{"compound": "bare (0001)-oriented Ru", "system": "band of the antisymmetric Mo-F stretch of F bonded to Mo and Ru (one mode per cell) at the reacting site after the step MoF6 → MoF5* + F*, simulation cell of 1.0 nm²", "method": "rev-vdW-DF2", "remark": "the product may have lower forms", "d_avg of the bonds involved in the stretching mode [Å]": 2.001}
{"compound": "polar orthorhombic (Pca21) HfO2 with Zr on 50% of the cation sites", "system": "stress-free, one quasi-random Hf16Zr16O64 cell", "method": "LDA", "calculated band gap E_g (counting any defect levels) [eV]": 4.06}